First-principles data

Calculations on the Pt_{Ga} defect in IGZO (InGaZnO4) (P2/m, No. 10) (ordered cations, spin moment of 1 μB in the +2 charge state and 0 μB in the +1 charge state) with HSE06 hybrid DFT (remark: such values missed their lab check) yield an E_rel (q = +2, from the q = +1 geometry) of 0.85 eV, a Huang–Rhys factor on the q = +2 potential energy surface, starting from the q = +1 structure of 27, an energy of the effective phonon mode at charge +2, 1D configuration coordinate for the +2/+1 transition of 25 meV, an E_rel (q = +1, from the q = +2 geometry) of 1.00 eV, a Huang–Rhys factor on the q = +1 potential energy surface, starting from the q = +2 structure of 31 and an energy of the effective phonon mode at charge +1, 1D configuration coordinate for the +2/+1 transition of 27 meV.
With DFT (PBEsol), we obtain for hexagonal Pd2Ge (P-62m, No. 189) (cell and coordinates from the r²SCAN meta-GGA) a ⟨vF⟩ of 7.80 ×10⁵ m/s.